DFT results

formula, symmetry, measured, theory, result
hexagonal Mg3In, P6_3/mmc, "Mg3In (AuCu3 type, Pm-3m): band gap = 0 eV (a metal, no gap)", r2SCAN meta-GGA, calculated E_gap 0.00 eV
monoclinic NbSn13, Pm, -, r2SCAN meta-GGA, magnetic moment 0.00 μB per atom
trigonal Ba2Pt, P-3m1, -, r2SCAN+rVV10, atomic volume 45.4 Å³/atom
cubic CeMgF6, Fm-3m, -, HSE06 hybrid DFT, calculated direct band gap 5.26 eV
tetragonal YPt5Al2, I4/mmm, -, r2SCAN meta-GGA, crystallographic density Dx 14.70 g cm⁻³; signed distance to the hull of all other phases (positive above) -43 meV per atom; cohesive energy Ec 6.10 eV per atom; total density of states (TDOS) at EF 0.20 per eV per atom
NaBiTi2O6, Cmc21, -, r2SCAN meta-GGA, high-frequency relative permittivity 5.33
Cs2LiGdCl6, Fm-3m, -, DFT (PBE), largest atomic magnetic moment 6.88 μB; spontaneous magnetization 0.27 T; energy change from FM to the most stable non-FM ordering 0.0 meV per magnetic atom
trigonal Cs3Mo2I9, P-3m1, -, r2SCAN+rVV10, magnetic moment 0.00 μB per atom